Simulation summary

aluminum nitride AlN, Mg<sub>Al</sub>-C<sub>N</sub> complex, charge +1, spin 1/2, about C1 symmetry, nucleus: N with 1 C at 1.59 Å and 3 Al at 1.83 to 1.99 Å, 1.59 Å from the atom with the most spin by PBEsol on HSE06 geometries (remark: this charge is never the stable one) -> isotropic part of the nitrogen-14 hyperfine tensor 0.74 MHz, ¹⁴N anisotropic hyperfine constant b (A∥ = a + 2b) 5.27 MHz, ¹⁴N NQCC 4.01 MHz, spin density integrated over the atom's Voronoi cell 0.094 electrons